Relaxed structures from a DFT study of H on Sb's site in Al4Sb3As (P-43m)

They can include metastable forms and reference structures, such as a clean host or a free molecule. Learned potentials proposed many of the starting structures, and made any amorphous part.

A periodic cell (Al48As12HSb35, charge +2), relaxed in r2SCAN+rVV10:
96
Lattice="6.0351 12.0703 6.0351 6.0351 6.0351 -12.0703 -6.0351 12.0703 -6.0351" pbc="T T T"
Al 1.244 19.765 -16.778
Sb 2.838 18.273 -15.133
Al 1.464 16.64 -13.554
Al 4.592 25.592 -13.506
As 0.038 12.062 -12.061
Sb -2.997 15.08 -12.076
Sb 3.042 15.091 -12.082
As 5.999 18.119 -12.102
As 0.06 18.036 -12.005
Sb 3.011 21.077 -12.029
Al 4.803 10.411 -10.738
Al 1.563 13.431 -10.624
Al 7.458 13.546 -10.636
Al -1.42 16.569 -10.572
Al 4.587 16.669 -10.63
Al 4.612 22.709 -10.599
Al 1.433 19.55 -10.544
H 6.042 9.053 -10.234
Sb 0.004 9.06 -9.057
Sb 3.214 11.903 -9.087
Sb 6.034 15.106 -9.054
Sb 6.044 27.148 -9.068
Sb 0.078 15.003 -9.029
Sb 3.027 18.092 -9.034
Sb 0.01 21.129 -8.997
Sb 6.051 21.113 -9.045
Sb 3.04 24.146 -9.035
Al 1.463 10.631 -7.52
Al -1.448 13.485 -7.478
Al 4.595 13.528 -7.505
Al 1.452 16.647 -7.465
Al 7.485 16.674 -7.492
Al 4.592 19.556 -7.474
Al 1.472 22.707 -7.457
Al 7.507 22.711 -7.495
Al 4.624 25.585 -7.472
Al 4.36 7.182 -7.163
Al 7.73 10.929 -7.153
Sb -3.016 15.126 -6.07
Sb 9.073 21.084 -6.076
As 0.018 6.066 -6.043
Sb 3.049 9.118 -6.014
As 0.014 12.063 -6.033
Sb 3.028 15.074 -6.035
Sb 9.056 15.106 -6.048
As 0.002 18.104 -6.026
As 6.044 18.108 -6.033
Sb 3.028 21.122 -6.026
As 6.009 12.145 -5.949
Al 1.429 7.518 -4.581
Al -1.537 10.703 -4.592
Al 1.455 13.515 -4.589
Al -1.426 16.64 -4.59
Al 10.665 16.643 -4.619
Al 4.593 16.663 -4.592
Al 1.452 19.559 -4.581
Al 7.472 19.578 -4.602
Al 4.599 22.698 -4.596
Al 4.616 10.633 -4.505
Al 7.527 13.585 -4.52
Sb 3.05 6.057 -3.063
Sb 9.093 18.118 -3.074
Sb -0.05 9.111 -3.026
Sb 3.018 12.09 -2.996
Sb 0.014 15.09 -3.019
Sb 6.043 15.133 -2.991
Sb 3.025 18.113 -3.024
Sb -0.013 21.127 -3.021
Sb 3.017 24.142 -3.034
Al 1.485 4.61 -1.52
Al -1.443 7.469 -1.458
Al -1.471 13.527 -1.497
Al 1.463 16.663 -1.454
Al 4.588 19.567 -1.454
Al 1.45 22.706 -1.46
Al 4.581 7.47 -1.432
Al 1.435 10.633 -1.448
Al 4.602 13.534 -1.435
Al 7.513 16.683 -1.426
As 0.054 6.011 -0.03
Sb 3.007 9.05 -0.015
As 6.039 12.072 -0.001
Sb 3.022 15.099 -0.004
As 0.001 18.097 -0.01
Sb 3.008 21.137 -0.008
Al 4.586 10.615 1.425
Al 1.427 13.527 1.409
Al 7.485 13.52 1.435
Al 4.606 16.667 1.425
Al 1.455 19.55 1.432
Sb 2.998 6.037 2.976
Sb 2.983 12.052 2.955
Sb 6.045 15.097 2.992
Sb 3.036 18.107 2.994
Al 4.555 13.501 4.489
As 5.993 12.109 5.988

A periodic cell (Al48As12HSb35), relaxed in r2SCAN+rVV10:
96
Lattice="6.0351 12.0703 6.0351 6.0351 6.0351 -12.0703 -6.0351 12.0703 -6.0351" pbc="T T T"
Al 0.973 20.032 -16.731
Sb 2.761 18.376 -15.206
Sb 0.018 15.118 -15.102
Al 1.492 16.712 -13.565
Al 4.512 19.543 -13.565
Al 4.472 25.503 -13.511
Sb 3.065 9.052 -12.106
As 0.044 12.065 -12.066
Sb -2.979 15.109 -12.077
Sb 3.031 15.101 -12.091
As 5.973 18.11 -12.088
As 6.019 24.139 -12.076
As 0.093 18.123 -12.028
Sb 3.032 21.087 -12.001
Al 5.063 10.144 -10.688
Al 1.601 13.405 -10.613
Al 7.449 13.459 -10.613
Al -1.384 16.641 -10.622
Al 4.579 16.647 -10.602
Al 4.602 22.708 -10.595
Al 1.5 19.531 -10.515
Sb 3.285 11.816 -9.164
Sb 0.036 9.066 -9.059
Sb 0.078 15.016 -9.062
Sb 3.247 6.238 -9.011
Sb 8.845 11.886 -8.983
Sb 6.025 15.062 -9.042
Sb 3.041 18.063 -8.962
Sb 0.009 21.127 -9.011
Sb 6.047 21.119 -9.033
Sb 3.045 24.158 -9.024
H 6.053 9.068 -7.624
Al 1.506 10.662 -7.526
Al -1.461 13.509 -7.49
Al 4.571 13.452 -7.508
Al 7.477 16.648 -7.489
Al 1.467 22.704 -7.465
Al 7.525 22.708 -7.492
Al 4.64 25.61 -7.474
Al 1.43 16.618 -7.426
Al 4.614 19.551 -7.436
Al 4.829 7.709 -7.317
Al 7.269 10.411 -7.294
As 0.027 6.07 -6.052
Sb -3.027 9.085 -6.057
As 0.009 12.08 -6.051
Sb -3.048 15.093 -6.067
Sb 3.031 9.126 -5.997
As 5.996 12.072 -5.959
Sb 3.039 15.047 -6.02
Sb 9.05 15.107 -6.014
As -0.033 18.088 -5.996
As 6.082 18.107 -6
Sb 3.016 21.12 -6.015
Al 1.432 7.536 -4.592
Al -1.574 10.762 -4.59
Al 1.434 13.519 -4.568
Al 7.503 13.532 -4.553
Al -1.519 16.639 -4.566
Al 4.612 16.65 -4.583
Al 10.656 16.712 -4.606
Al 1.432 19.549 -4.57
Al 7.559 19.578 -4.581
Al 4.609 22.692 -4.593
Al 4.559 10.661 -4.482
Sb -3.005 6.06 -3.05
Sb 3.054 6.065 -3.076
Sb -0.068 9.134 -3.04
Sb -0.026 15.094 -3.011
Sb 6.116 15.164 -2.98
Sb 3.025 18.104 -3.021
Sb -0.079 21.07 -3.002
Sb 3.008 24.123 -3.034
Sb 3.003 12.12 -2.938
Al 1.498 4.621 -1.516
Al -1.433 7.475 -1.451
Al 1.44 16.662 -1.454
Al 7.622 16.784 -1.451
Al 4.599 19.58 -1.463
Al 1.399 22.697 -1.464
Al 4.584 7.473 -1.432
Al 1.42 10.621 -1.417
Al 4.63 13.575 -1.423
As 0.026 5.984 -0.038
Sb 2.987 9.011 0.013
As 6.044 12.073 0.008
Sb 3.014 15.11 0.005
Al 4.574 10.599 1.423
Al 1.41 13.523 1.409
Al 7.498 13.535 1.435
Al 4.611 16.676 1.428
Al 1.444 19.576 1.423
Sb 2.967 12.041 2.947
Sb 6.043 15.099 2.994
Al 4.533 13.493 4.491
As 6.001 12.135 5.981

A periodic cell (Al48As12HSb35, charge -2), relaxed in r2SCAN+rVV10:
96
Lattice="6.0351 12.0703 6.0351 6.0351 6.0351 -12.0703 -6.0351 12.0703 -6.0351" pbc="T T T"
Al 0.882 20.005 -16.589
Sb 2.777 18.34 -15.192
Sb 0.014 15.134 -15.093
Al 1.484 16.723 -13.526
Al 4.475 19.572 -13.54
Al 4.482 25.507 -13.536
As 0.02 12.08 -12.071
Sb -2.991 15.121 -12.077
Sb 3.026 15.095 -12.079
As 5.969 18.129 -12.085
As 0.056 18.157 -12.061
Sb 2.914 21.174 -12.127
As 6.018 24.148 -12.068
Sb 3.125 9.104 -12.01
Al 4.543 22.685 -10.654
Al 1.528 13.456 -10.59
Al 7.514 13.453 -10.585
Al 4.587 16.647 -10.599
Al -1.394 16.694 -10.645
Al 1.507 19.552 -10.585
Al 7.445 19.567 -10.648
Al 7.474 25.609 -10.625
Al 5.164 10.233 -10.489
Sb 3.163 11.887 -9.163
Sb 0.019 15.069 -9.051
Sb 9.01 18.103 -9.091
Sb 3.023 24.162 -9.051
Sb 3.277 6.278 -8.96
Sb 0.038 9.066 -9.05
H 6.017 10.71 -9.043
Sb -3.023 12.072 -9.05
Sb 6.028 15.051 -9.043
Sb 3.045 18.1 -8.99
Sb 6.037 21.15 -9.044
Sb 8.872 11.877 -8.933
Al 6.9 10.234 -7.608
Al 5.162 7.934 -7.55
Al 1.499 10.667 -7.489
Al 4.535 13.451 -7.508
Al 7.469 16.644 -7.484
Al 10.572 19.551 -7.516
Al 1.451 22.706 -7.487
Al 7.541 22.695 -7.451
Al 4.615 25.613 -7.492
Al -1.482 13.546 -7.446
Al 1.43 16.655 -7.45
Al 4.623 19.563 -7.443
As 0.031 6.071 -6.053
Sb 3.091 9.062 -6.101
As 12.034 18.154 -6.052
Sb -3.028 9.086 -6.039
As 5.985 12.042 -6.029
As -0.007 12.087 -6.029
Sb -3.09 15.077 -5.98
Sb 3.02 15.076 -6.03
Sb 9.047 15.095 -6.019
As -0.036 18.108 -6.013
As 6.088 18.125 -5.994
Sb 3.017 21.135 -6.022
Al 1.467 7.566 -4.629
Al 4.536 10.652 -4.561
Al -1.567 10.756 -4.559
Al 1.429 13.536 -4.563
Al 7.458 13.498 -4.613
Al -1.531 16.685 -4.558
Al 4.604 16.663 -4.588
Al 10.606 16.721 -4.584
Al 1.426 19.564 -4.58
Al 7.595 19.575 -4.559
Al 4.608 22.701 -4.579
Sb 3.031 6.072 -3.065
Sb 0.008 3.036 -3.015
Sb -3.001 6.063 -3.023
Sb -0.048 9.124 -3.038
Sb 6.036 9.069 -3.017
Sb 3.011 12.111 -2.964
Sb -0.042 15.103 -3.011
Sb 6.12 15.163 -3.005
Sb 3.016 18.115 -3.019
Sb -0.062 21.097 -3
Al 1.504 4.619 -1.467
Al 4.583 7.502 -1.451
Al 1.428 16.666 -1.452
Al 7.632 16.801 -1.481
Al 4.596 19.585 -1.455
Al -1.41 7.476 -1.423
Al 1.419 10.644 -1.421
Al 4.626 13.582 -1.444
Al 1.4 22.714 -1.441
As 0.046 6.003 0
Sb 2.997 9.046 0.014
As 6.046 12.092 0.003
Sb 3.018 15.117 0.008
Al 4.579 10.628 1.434
Al 7.496 13.549 1.446
Al 4.616 16.686 1.44

A periodic cell (Al48As12HSb35, charge -1, atomic moments summing to 0.3 μB), relaxed in r2SCAN+rVV10:
96
Lattice="6.0351 12.0703 6.0351 6.0351 6.0351 -12.0703 -6.0351 12.0703 -6.0351" pbc="T T T"
Al 0.926 19.988 -16.613
Sb 2.773 18.349 -15.181
Sb -0.001 15.122 -15.1
Al 1.474 16.703 -13.545
Al 4.477 19.582 -13.547
Al 4.507 25.548 -13.527
As 0.03 12.07 -12.065
Sb -2.999 15.106 -12.078
Sb 3.02 15.092 -12.081
As 5.956 18.135 -12.094
Sb 2.909 21.183 -12.131
As 6.012 24.15 -12.077
Sb 3.133 9.111 -12.011
As 0.048 18.092 -12.026
Al 7.431 19.571 -10.656
Al 4.54 22.699 -10.652
Al 1.568 13.416 -10.593
Al 7.48 13.499 -10.622
Al -1.408 16.636 -10.61
Al 4.567 16.663 -10.609
Al 1.469 19.573 -10.596
Al 7.468 25.607 -10.631
Al 5.174 10.21 -10.488
Sb 0.026 9.07 -9.058
Sb 3.241 11.852 -9.133
Sb 6.015 15.077 -9.051
Sb 9 18.11 -9.101
Sb 6.027 21.151 -9.053
Sb 3.166 6.188 -9.017
Sb 8.917 11.973 -9
Sb 0.043 15.022 -9.045
Sb 3.016 18.116 -9.015
Sb 3.02 24.16 -9.044
H 5.977 8.959 -7.738
Al 7.107 10.458 -7.593
Al 1.491 10.659 -7.503
Al -1.483 13.524 -7.453
Al 4.549 13.484 -7.496
Al 1.419 16.658 -7.465
Al 7.462 16.663 -7.493
Al 4.601 19.567 -7.464
Al 10.562 19.556 -7.531
Al 1.446 22.712 -7.475
Al 7.535 22.688 -7.458
Al 4.618 25.603 -7.483
Al 4.846 7.644 -7.435
As 0.013 6.069 -6.05
Sb 3.04 9.07 -6.051
As 12.026 18.165 -6.066
As -0.008 12.08 -6.029
As 5.992 12.078 -6.01
Sb -3.096 15.074 -6.006
Sb 3.013 15.093 -6.034
Sb 9.036 15.108 -6.03
As -0.042 18.112 -6.025
As 6.063 18.13 -6.012
Sb 3.01 21.131 -6.024
Al 1.435 7.54 -4.599
Al -1.578 10.747 -4.567
Al 4.544 10.656 -4.555
Al 1.419 13.547 -4.576
Al 7.473 13.525 -4.586
Al -1.526 16.67 -4.586
Al 4.592 16.675 -4.586
Al 10.62 16.706 -4.607
Al 1.416 19.567 -4.583
Al 7.555 19.596 -4.594
Al 4.597 22.702 -4.588
Sb 3.031 6.061 -3.06
Sb -0.001 3.036 -3.027
Sb -3.016 6.052 -3.032
Sb -0.068 9.119 -3.031
Sb 6.026 9.08 -3.007
Sb 2.994 12.116 -2.985
Sb -0.052 15.11 -3.017
Sb 6.079 15.15 -3.004
Sb 3.007 18.128 -3.02
Sb -0.056 21.116 -3.007
Sb 3.006 24.148 -3.027
Al 1.486 4.62 -1.479
Al 4.568 7.504 -1.45
Al 1.424 16.671 -1.46
Al 7.572 16.754 -1.462
Al 4.588 19.589 -1.457
Al 1.404 22.724 -1.452
Al -1.432 7.464 -1.431
Al 1.403 10.654 -1.441
Al 4.597 13.572 -1.445
As 0.032 6 0
Sb 2.983 9.068 -0.007
As 6.026 12.092 -0.002
Sb 3 15.117 0.002
Sb 2.993 21.156 -0.012
Al 4.567 10.632 1.431
Al 7.482 13.542 1.438
Al 4.6 16.68 1.434

A periodic cell (Al48As12HSb35, charge +1, atomic moments summing to 0.3 μB), relaxed in r2SCAN+rVV10:
96
Lattice="6.0351 12.0703 6.0351 6.0351 6.0351 -12.0703 -6.0351 12.0703 -6.0351" pbc="T T T"
Al 1.23 19.778 -16.802
Sb 0.011 15.11 -15.099
Sb 2.832 18.296 -15.141
Al 1.462 16.68 -13.537
Al 4.542 19.576 -13.541
Al 4.518 25.546 -13.51
As 0.033 12.078 -12.064
Sb -2.989 15.11 -12.074
Sb 3.039 15.109 -12.078
As 5.991 18.125 -12.088
As 0.069 18.096 -12.014
Sb 3.003 21.105 -12.021
Al 4.81 10.418 -10.758
Al 1.564 13.443 -10.621
Al 7.478 13.516 -10.606
Al -1.405 16.627 -10.601
Al 4.588 16.672 -10.606
Al 4.591 22.721 -10.61
Al 1.475 19.544 -10.536
H 6.039 9.066 -10.366
Sb 0.018 9.073 -9.057
Sb 3.22 11.911 -9.097
Sb 3.159 6.169 -9.038
Sb 8.925 11.967 -9.016
Sb 0.071 15.029 -9.047
Sb 6.032 15.093 -9.044
Sb 3.036 18.087 -8.99
Sb 0.013 21.139 -9.016
Sb 6.036 21.13 -9.048
Sb 3.038 24.159 -9.029
Al 1.482 10.64 -7.507
Al -1.444 13.5 -7.489
Al 4.6 13.507 -7.48
Al 7.481 16.671 -7.486
Al 4.607 19.562 -7.452
Al 1.465 22.713 -7.463
Al 7.499 22.726 -7.503
Al 4.623 25.609 -7.476
Al 1.441 16.642 -7.442
Al 4.707 7.552 -7.335
Al 7.365 10.564 -7.334
Sb -3.011 15.133 -6.078
Sb 9.062 21.103 -6.086
As 0.026 6.08 -6.048
Sb -3.031 9.081 -6.049
Sb 3.051 9.12 -6.009
As 0.014 12.079 -6.037
As 6.01 12.11 -5.952
Sb 3.031 15.071 -6.022
Sb 9.05 15.113 -6.031
As -0.014 18.108 -6.009
As 6.062 18.114 -6.011
Sb 3.023 21.13 -6.024
Al 1.441 7.535 -4.593
Al -1.541 10.724 -4.595
Al 1.448 13.526 -4.571
Al -1.469 16.666 -4.564
Al 4.601 16.664 -4.581
Al 10.636 16.683 -4.595
Al 1.445 19.566 -4.576
Al 7.512 19.574 -4.578
Al 4.602 22.704 -4.595
Al 4.583 10.662 -4.503
Al 7.515 13.557 -4.545
Sb 3.053 6.075 -3.063
Sb 0.01 3.038 -3.047
Sb -3.004 6.059 -3.046
Sb -0.044 9.13 -3.032
Sb 3.014 12.115 -2.962
Sb -0.008 15.099 -3.013
Sb 6.089 15.159 -2.99
Sb 3.024 18.12 -3.02
Sb -0.055 21.096 -3.011
Sb 3.012 24.143 -3.032
Al 1.488 4.623 -1.523
Al -1.443 7.495 -1.462
Al 1.451 16.672 -1.453
Al 4.593 19.583 -1.457
Al 1.426 22.696 -1.474
Al 4.591 7.489 -1.434
Al 1.433 10.641 -1.427
Al 4.619 13.573 -1.432
Al 7.571 16.749 -1.441
As 0.054 6.032 -0.041
Sb 3.004 9.043 0.001
As 6.04 12.086 0.002
Sb 3.017 15.114 0.003
As -0.009 18.11 -0.01
Al 4.586 10.62 1.427
Al 1.422 13.538 1.417
Al 7.495 13.536 1.43
Al 4.607 16.686 1.422
Al 1.442 19.571 1.429
Sb 2.981 12.058 2.958
Al 4.551 13.513 4.49
As 5.983 12.105 5.979

A periodic cell (Al24As6HSb17, charge +2), relaxed in r2SCAN+rVV10 with forces of up to 0.18 eV/Å left:
48
Lattice="-6.0351 -6.0351 6.0351 -6.0351 6.0351 6.0351 -6.0351 0 -12.0703" pbc="T T T"
Al -7.708 1.167 -7.182
Sb -9.058 -2.967 -6.072
As -12.032 -0.012 -6.051
Sb -9.03 3.07 -5.996
As -6.004 -0.057 -5.949
Al -10.528 -4.697 -4.792
Al -13.263 -1.614 -4.57
Al -10.638 1.445 -4.597
Al -13.471 4.546 -4.607
Al -7.472 -1.527 -4.513
Al -4.619 1.46 -4.504
H -12.188 -2.631 -3.857
Sb -14.934 -0.126 -3.054
Sb -9.06 -0.001 -3.037
Sb -3.009 -0.006 -3.017
Sb -12.06 3.008 -3.005
Al -13.532 1.437 -1.469
Al -4.555 -1.43 -1.409
Al -7.479 1.439 -1.412
Al -10.63 4.548 -1.423
Al -10.429 -1.18 -1.155
Sb -9.078 -3.064 0.036
As -6.019 0 0.017
Sb -9.041 3.018 0.022
As -12.125 0.061 0.083
Al -4.582 1.497 1.424
Al -7.444 -1.462 1.46
Al -13.528 -1.418 1.542
Al -10.583 1.473 1.511
Al -7.463 4.587 1.459
Sb -2.956 0.029 2.94
Sb -5.967 -3.063 2.985
Sb -9.022 -0.028 3.027
Sb -6.033 3.006 3.029
Sb -12.073 -2.99 3.087
Sb -15.166 0.065 3.08
Sb -12.039 3.006 3.092
Al -7.484 -4.565 4.548
Al -4.581 -1.404 4.527
Al -10.572 -1.44 4.639
Al -13.488 1.442 4.626
Al -7.472 1.43 4.597
Sb -9.029 3.003 6.04
As -6.052 6.014 5.976
Sb -8.973 -3.01 6.063
As -12.047 -0.01 6.061
Al -10.522 1.373 7.49
Al -10.58 -1.455 10.565

A periodic cell (Al24As6HSb17), relaxed in r2SCAN+rVV10 with forces of up to 0.13 eV/Å left:
48
Lattice="-6.0351 -6.0351 6.0351 -6.0351 6.0351 6.0351 -6.0351 0 -12.0703" pbc="T T T"
Al -7.475 -1.37 -10.607
Sb -8.765 0.302 -8.992
Al -10.443 -1.296 -7.561
Al -6.935 2.041 -7.57
Al -10.583 4.513 -7.469
As -11.982 0.095 -6.105
As -6.046 0.131 -6.05
Sb -9.112 -2.979 -6.008
Sb -8.986 2.993 -6.019
Al -10.74 -4.599 -4.596
Al -7.564 -1.333 -4.597
Al -10.584 1.472 -4.522
Al -4.568 1.454 -4.537
H -11.87 -3.899 -3.665
Sb -6.07 -2.942 -3.053
Sb -15.059 0.011 -2.975
Sb -2.977 0.019 -2.991
Sb -6.131 2.97 -2.994
Sb -12.079 3.064 -2.998
Sb -9.322 -0.218 -2.909
Al -7.623 1.348 -1.452
Al -7.512 -4.503 -1.438
Al -11.133 -1.845 -1.377
Al -4.591 -1.429 -1.448
Al -13.513 1.498 -1.39
Al -10.656 4.644 -1.398
Sb -9.111 -2.975 0.024
As -6.031 0.025 0
Sb -9.083 3.026 0.003
As -12.128 -0.002 0.054
Al -7.498 -1.407 1.433
Al -7.49 4.608 1.422
Al -13.6 -1.389 1.518
Al -4.531 1.435 1.463
Al -10.658 1.465 1.456
Sb -5.95 -2.903 3.002
Sb -9.084 0.014 3.031
Sb -6.012 3.035 2.961
Sb -15.154 0.083 3.063
Al -7.379 -4.551 4.536
Al -10.678 -1.456 4.574
Al -7.497 1.519 4.55
Sb -9.016 -3.034 5.991
As -12.084 0.042 6.02
Sb -9.045 3.062 6.058
Al -7.649 -1.157 7.194
Al -10.612 1.465 7.474
As -12.039 -0.037 11.995

A periodic cell (Al24As6HSb17), relaxed in r2SCAN+rVV10 with forces of up to 0.12 eV/Å left:
48
Lattice="-6.0351 -6.0351 6.0351 -6.0351 6.0351 6.0351 -6.0351 0 -12.0703" pbc="T T T"
Al -7.481 -1.452 -10.57
Sb -8.776 0.223 -8.97
Al -10.52 -1.32 -7.568
Al -10.567 4.48 -7.509
Al -6.994 1.832 -7.41
Sb -9.056 -2.973 -6.067
As -6.034 -0.004 -5.953
Sb -9.001 2.964 -5.999
Al -10.383 -4.875 -4.858
Al -13.346 -1.351 -4.577
Al -10.576 1.374 -4.567
Al -7.53 -1.43 -4.518
Al -4.54 1.41 -4.532
H -12.228 -1.931 -3.529
Sb -2.957 -0.02 -2.979
Sb -6.081 2.933 -2.966
Sb -12.058 2.97 -3.017
Sb -9.309 -0.282 -2.913
Al -11.218 -2.039 -1.604
Al -4.58 -1.486 -1.462
Al -7.603 1.292 -1.467
Al -13.529 1.398 -1.45
Al -10.691 4.535 -1.37
As -12.135 -0.142 -0.056
Sb -9.144 -3.016 -0.032
As -6.014 -0.027 -0.008
Sb -9.063 2.959 0.004
Al -7.507 -1.473 1.404
Al -10.653 1.333 1.385
Al -4.49 1.404 1.442
Al -7.475 4.561 1.431
Al -13.561 -1.46 1.512
Sb -5.96 -2.968 2.986
Sb -9.077 -0.05 3.011
Sb -12.059 2.966 2.976
Sb -6.01 2.97 2.957
Sb -15.139 -0.004 3.13
Al -7.501 1.464 4.54
Al -7.416 -4.543 4.564
Al -10.609 -1.517 4.622
Al -13.517 1.49 4.636
As -5.995 0.064 5.945
As -12.069 -0.021 6.023
Sb -9.041 3.015 6.05
As -6.04 5.955 5.975
Sb -8.925 -3.002 6.102
Al -10.613 1.417 7.47
Sb -9.044 -0.04 9.034

A periodic cell (Al48As12HSb35, charge -2), relaxed in r2SCAN+rVV10:
96
Lattice="6.0351 12.0703 6.0351 6.0351 6.0351 -12.0703 -6.0351 12.0703 -6.0351" pbc="T T T"
Al 0.906 19.993 -16.595
Sb 2.786 18.325 -15.199
Sb 3.039 12.068 -15.053
Sb 0.012 15.099 -15.083
Al 1.494 16.691 -13.54
Al 4.447 19.6 -13.549
Al 4.563 25.572 -13.53
Sb 2.795 21.244 -12.269
As 6.001 6.071 -12.066
As 0.055 12.056 -12.061
Sb -2.997 15.074 -12.067
Sb 3.055 15.081 -12.091
As 5.964 18.163 -12.1
As 6.016 24.135 -12.062
As 6.112 12.019 -11.981
As 0.039 18.035 -12.002
Sb 3.221 9.154 -11.88
Al 1.468 19.601 -10.664
Al 4.481 22.66 -10.706
Al 1.594 13.419 -10.594
Al -1.412 16.605 -10.582
Al 4.589 16.669 -10.621
Al 7.441 19.583 -10.64
Al 7.483 25.576 -10.603
Al 5.444 10.209 -10.199
Sb 3.244 11.884 -9.114
Sb 3.019 18.141 -9.062
Sb 9.023 18.141 -9.069
Sb 6.02 21.166 -9.061
Sb 3.025 24.153 -9.053
Sb 3.045 6.051 -9.037
Sb 0.041 9.062 -9.046
Sb 9.012 12.044 -9.021
Sb -3.009 12.068 -9.032
Sb 0.069 15.007 -9.035
Sb 6.031 15.088 -9.048
H 5.901 7.911 -8.619
Al 6.99 10.614 -7.861
Al 4.78 7.405 -7.527
Al 1.527 10.666 -7.51
Al 4.534 13.523 -7.479
Al 1.429 16.696 -7.494
Al 7.474 16.67 -7.491
Al 4.604 19.571 -7.488
Al 10.565 19.583 -7.453
Al 1.45 22.71 -7.485
Al 4.63 25.575 -7.479
Al -1.448 13.527 -7.438
Al 7.576 22.628 -7.407
Sb 3.143 9.042 -6.128
As 0.021 6.061 -6.023
Sb -3.021 9.058 -6.02
As 0.011 12.055 -6.02
As 6.018 12.126 -6.032
Sb -3.054 15.064 -5.986
Sb 2.996 15.133 -6.036
Sb 9.05 15.093 -6.037
As -0.021 18.135 -6.038
As 6.063 18.138 -6.023
Sb 3.029 21.139 -6.03
Al 1.502 7.551 -4.632
Al 4.595 10.67 -4.605
Al 7.474 13.535 -4.59
Al 1.419 13.559 -4.583
Al -1.495 16.686 -4.6
Al 4.597 16.689 -4.591
Al 10.62 16.67 -4.603
Al 1.439 19.577 -4.589
Al 7.565 19.608 -4.621
Al 4.616 22.706 -4.576
Al -1.556 10.729 -4.549
Sb 0.016 3.027 -2.984
Sb 3.037 6.052 -3.044
Sb -0.031 9.088 -3.037
Sb 6.037 9.074 -3.026
Sb 3.003 12.095 -3.024
Sb -0.038 15.112 -3.007
Sb 6.048 15.121 -3.006
Sb 3.018 18.128 -3.01
Sb -0.013 21.137 -3.009
Al 4.574 7.523 -1.454
Al 1.403 10.672 -1.457
Al 4.588 13.539 -1.454
Al 1.503 4.623 -1.428
Al -1.371 7.429 -1.389
Al 1.434 16.669 -1.45
Al 7.51 16.684 -1.435
Al 4.607 19.584 -1.444
Al 1.426 22.719 -1.415
Sb 3.01 9.119 -0.012
As 6.045 12.095 0.005
Sb 3.026 15.108 0.005
Al 1.5 7.508 1.443
Al 4.585 10.66 1.452
Al 7.489 13.536 1.469
Al 4.614 16.673 1.469

A periodic cell (Al24As6HSb17, charge -2), relaxed in r2SCAN+rVV10:
48
Lattice="-6.0351 -6.0351 6.0351 -6.0351 6.0351 6.0351 -6.0351 0 -12.0703" pbc="T T T"
As -6.039 0.005 -12.05
Sb -8.952 0.006 -9.063
Al -6.961 1.512 -7.866
Al -10.547 -1.465 -7.521
Sb -8.838 2.934 -6.216
As -12 -0.052 -6.053
As -6.058 -0.079 -6.061
Sb -9.244 -3.142 -5.937
Al -7.557 -1.526 -4.664
Al -10.509 1.454 -4.695
Al -4.647 1.405 -4.626
Al -12.932 -1.875 -4.49
Al -11.408 -4.206 -4.249
Sb -14.874 -0.218 -3.116
Sb -3.041 -0.029 -3.054
Sb -12.049 2.961 -3.058
Sb -9.079 -0.062 -3.032
Sb -6.083 3.02 -3.037
H -11.946 -1.808 -2.721
Al -4.595 -1.495 -1.461
Al -10.854 -1.419 -1.524
Al -7.483 1.384 -1.47
Al -10.605 4.556 -1.471
Al -16.554 -1.429 -1.419
Al -13.596 1.441 -1.443
Sb -9.174 -3.028 -0.106
As -12.118 0.04 0.045
As -6.021 -0.036 0.003
Sb -9.034 2.97 -0.015
Al -7.495 -1.541 1.394
Al -4.525 1.422 1.443
Al -7.466 4.535 1.446
Al -13.636 -1.4 1.45
Al -10.614 1.43 1.468
Sb -15.308 0.127 2.929
Sb -5.988 -3.099 2.985
Sb -9.029 -0.064 3.007
Sb -12.111 2.988 3.012
Sb -5.989 3.002 3.046
Al -13.601 1.38 4.538
Al -7.498 -4.639 4.577
Al -10.603 -1.517 4.604
Al -7.438 1.381 4.588
As -12.083 -0.042 6.01
Sb -9.058 2.942 6.008
Sb -8.967 -3.014 6.078
Al -7.48 4.539 7.433
Al -10.532 1.3 7.493

A periodic cell (Al24As6HSb17, charge +2), relaxed in HSE06:
48
Lattice="-6.0351 -6.0351 6.0351 -6.0351 6.0351 6.0351 -6.0351 0 -12.0703" pbc="T T T"
Al -7.784 1.135 -7.134
Sb -9.069 -3.004 -6.084
As -12.006 -0.042 -6.073
Sb -9.085 3.063 -5.968
As -6.038 -0.062 -5.94
Al -10.839 -4.384 -4.715
Al -13.312 -1.679 -4.727
Al -10.671 1.439 -4.561
Al -7.505 -1.552 -4.525
Al -4.673 1.479 -4.497
H -12.069 -3.039 -4.216
Sb -14.903 -0.195 -3.072
Sb -9.084 -0.022 -3.032
Sb -3.065 -0.026 -3.042
Sb -12.093 3.017 -3
Sb -6.119 3.069 -2.965
Sb -6.041 -3.038 -2.935
Al -13.544 1.419 -1.478
Al -10.646 4.588 -1.455
Al -4.579 -1.451 -1.408
Al -7.511 1.435 -1.414
Al -10.388 -1.138 -1.067
As -6.042 -0.006 0.017
Sb -9.079 3.025 -0.005
Sb -9.083 -3.072 0.07
As -12.154 0.067 0.106
Al -4.62 1.499 1.433
Al -7.502 4.569 1.448
Al -7.447 -1.478 1.474
Al -10.604 1.492 1.516
Al -13.633 -1.362 1.56
Sb -2.966 0.04 2.92
Sb -5.964 -3.087 2.985
Sb -9.037 -0.028 3.018
Sb -15.306 0.188 3.014
Sb -6.055 3.018 3.037
Al -7.508 -4.614 4.503
Al -4.539 -1.435 4.499
Al -10.624 -1.432 4.6
Al -13.553 1.428 4.605
Al -7.488 1.419 4.593
As -6.061 -6.023 5.974
Sb -9.042 -3.064 5.98
As -12.084 -0.016 6.05
Sb -9.039 2.991 6.043
Al -7.443 4.557 7.441
Al -10.524 1.341 7.479
Al -10.599 -1.446 10.582
